Simulation summary

Task: estimate the PBE result for AcTe [Pm-3m].
Answer: net moment 0.1 μB/atom

Q: What does r2SCAN give for LaLuS₃ [Pnma]?
A: The net moment is 0.0 μB/atom.

Q: What does PBEsol give for bismuth oxyfluoride (BiOF) [P-43m]?
A: The net moment is 0.0 μB/atom.

Task: estimate the r2SCAN+rVV10 result for K2CuP [Cmcm].
Answer: net moment 0.0 μB/atom

Q: What does r2SCAN give for Lu2HfO5 [Imm2]?
A: The net moment is 0.0 μB/atom.

Task: estimate the r2SCAN+rVV10 result for BaAgBi [Pmmn].
Answer: net moment 0.0 μB/atom

Task: estimate the r2SCAN+rVV10 result for WSeBr [R3m].
Answer: net moment 0.0 μB/atom

Task: estimate the r2SCAN+rVV10 result for Ta₂Sb [P4/nmm].
Answer: net moment 0.0 μB/atom

Task: estimate the r2SCAN result for CaPtCd [Pnma].
Answer: net moment 0.0 μB/atom

Q: What does PBE give for ThGa [I4₁/amd]?
A: The net moment is 0.0 μB/atom.

Q: What does r2SCAN give for CaCu2O4 [I41/amd]?
A: The net moment is 0.0 μB/atom.

Q: What does r2SCAN+rVV10 give for LiYTiO4 [P-421m]?
A: The net moment is 0.0 μB/atom.

Task: estimate the r2SCAN+rVV10 result for Hg2GeO4 [I41/a].
Answer: net moment 0.0 μB/atom

Task: estimate the r2SCAN+rVV10 result for CsCu₂ScBr₆ [P-1].
Answer: net moment 0.0 μB/atom

Task: estimate the r2SCAN+rVV10 result for LiZn₂GaO₄ [I-4].
Answer: net moment 0.0 μB/atom

Task: estimate the r2SCAN+rVV10 result for rubidium niobate (RbNbO₃) [P4mm].
Answer: net moment 0.0 μB/atom

Task: estimate the r2SCAN result for Sb₃O₄Cl [P4/mmm].
Answer: net moment 0.0 μB/atom

Q: What does r2SCAN give for Cu₂HgS₂ [C2/m]?
A: The net moment is 0.0 μB/atom.

Q: What does r2SCAN give for W12ZnC11 [P-6m2]?
A: The net moment is 0.0 μB/atom.

Q: What does r2SCAN+rVV10 give for BaLu₂Te₄ [Pnma]?
A: The net moment is 0.0 μB/atom.

Task: estimate the vdW-DF-cx result for CaPbGe₂Cl₁₄ [P-31c].
Answer: net moment 0.0 μB/atom

Q: What does r2SCAN+rVV10 give for CaPdH2 [P4/mmm]?
A: The net moment is 0.0 μB/atom.

Task: estimate the r2SCAN result for LiLaTi2O6 [Cmcm].
Answer: net moment 0.0 μB/atom

Q: What does PBE give for YTc₂ [P6₃/mmc]?
A: The net moment is 0.0 μB/atom.

Q: What does r2SCAN give for Ir₂Ga₉ [Pc]?
A: The net moment is 0.0 μB/atom.

Task: estimate the r2SCAN result for Ti₃C₂P₂ [P-3m1].
Answer: net moment 0.0 μB/atom

Task: estimate the r2SCAN result for Li₂Ca₃S₄ [P6₃mc].
Answer: net moment 0.0 μB/atom

Q: What does r2SCAN+rVV10 give for cesium magnesium chloride (CsMgCl₃) [P6₃/mmc]?
A: The net moment is 0.0 μB/atom.

Q: What does r2SCAN give for KAg2SbS4 [I-42m]?
A: The net moment is 0.0 μB/atom.

Task: estimate the r2SCAN result for Li2Zn2(CO3)3 [R32].
Answer: net moment 0.0 μB/atom

Task: estimate the r2SCAN result for Ti₅SiSb₂ [I4/mcm].
Answer: net moment 0.0 μB/atom

Task: estimate the r2SCAN+D4 result for Ag₂ZnBr₄ [Fddd].
Answer: net moment 0.0 μB/atom